- OH-terminated SiO$_{2}$(101) (α-cristobalite, single silanols, 4.9 OH nm⁻²), etch step (*O)3SnF + HF(g) → (*O)2SnF2···*OH (HF adding across the Sn-O back bond; Sn in place of the reacting Si atom), A$_{cell}$ = 1.63 nm²: r2SCAN+rVV10 highest occupied level of the slab (before the step, relative to vacuum) -8.28 eV, lowest unoccupied level of the slab (before the step, relative to vacuum) -3.32 eV, change in the cell's outward dipole (at the transition state, from the surface before the step) -0.03 e Å
- β-phase Si$_{3}$N$_{4}$ (0001) surface functionalized with NH$_{2}$ at 6.0 groups/nm² and NH at 6.0 groups/nm², etch step (*N)2HfF2 + H2O(g) → (*N)HfF2(OH) + *NH (H2O breaking the Hf-N back bond; once the site has reacted with 1 HF; Hf in place of the reacting Si atom; the site also has a dative bond to *NH; the site also has a dative bond to *NH2), A$_{cell}$ = 1.50 nm²: r2SCAN+rVV10 highest occupied level of the slab (before the step, relative to vacuum) -4.73 eV, lowest unoccupied level of the slab (before the step, relative to vacuum) -0.75 eV, change in the cell's outward dipole (with the products adsorbed, from the surface before the step) -0.44 e Å
- dimerized Ge(100)-(2×1) with one terminal Ge-H bond per dimer atom, etch step (*Ge)GeF3 + HF(g) → *GeH + GeF4(g) (HF breaking the last Ge-Ge back bond; once the site has reacted with 2 HF), A$_{cell}$ = 1.28 nm²: r2SCAN+rVV10 (remark: its k-points omit Γ, so the gap may be too wide; may include the relief of strain in an etched pit) highest occupied level of the slab (after the step, with any gaseous product gone, relative to vacuum) -4.94 eV, lowest unoccupied level of the slab (after the step, with any gaseous product gone, relative to vacuum) -3.44 eV
- w-CoO(0001) with a bridging OH density of 5.7 × 10¹⁴ cm⁻² (Co native oxide model), in-plane cell area 1.40 nm²: r2SCAN+rVV10 highest occupied level of the slab (relative to vacuum) -4.19 eV, lowest unoccupied level of the slab (relative to vacuum) -3.25 eV
- GaN(10-10), with one OH on each top Ga and one H on each top N, etch step *NH + HBr(g) → Br (held as an anion, near the surface but with no covalent bond to it) + *NH-H (HBr splitting its H-Br bond), 0.99 nm² cell: r2SCAN+rVV10 highest occupied level of the slab (before the step, relative to vacuum) -6.52 eV, lowest unoccupied level of the slab (before the step, relative to vacuum) -3.64 eV
- NH$_{2}$-functionalized Si(100)-(2×1) with one NH$_{2}$/H pair on each dimer, identically oriented throughout the row, reaction N-H* + SiH(NMe2)3 → N-SiH(NMe2)2* + HNMe2 (first ligand exchange), A$_{cell}$ = 1.18 nm²: r2SCAN+rVV10 (remark: its k-points omit Γ, so the gap may be too wide) highest occupied level of the slab (before the step, relative to vacuum) -4.53 eV, lowest unoccupied level of the slab (before the step, relative to vacuum) -3.01 eV, highest occupied level of the slab (after the step, with any gaseous product gone, relative to vacuum) -4.37 eV
- 1L MoS$_{2}$, adsorbed oxygen at an areal density of 5.7 atoms/nm², 1.40 nm² slab cell: HSE06//r2SCAN+rVV10 (remark: a rebuilt layer, which a real surface needn't reach) highest occupied level of the slab (relative to vacuum) -7.83 eV, lowest unoccupied level of the slab (relative to vacuum) -6.83 eV
- hydroxylated anatase TiO$_{2}$ (001) surface, terminal OH density 4.7 nm⁻², following replacement of 3.1 OH nm⁻² by Br, 1.28 nm² slab cell: r2SCAN+rVV10 highest occupied level of the slab (relative to vacuum) -7.43 eV, lowest unoccupied level of the slab (relative to vacuum) -5.73 eV